α-Al2O3 (R-3c), Ca on Al's site next to F on O's site, charge +2, spin 1, about C1 symmetry, nucleus: F with 2 Al at 1.84 to 2.01 Å and 1 Ca at 2.10 Å, part of the defect, 5.7 Å from the atom with the most spin; PBEsol on HSE06 geometries (remark: in a test radical the isotropic part was over 25% off the all-electron value); isotropic ¹⁹F hyperfine coupling constant: -0.71 MHz; anisotropic ¹⁹F hyperfine constant b (A∥ = a + 2b): 0.53 MHz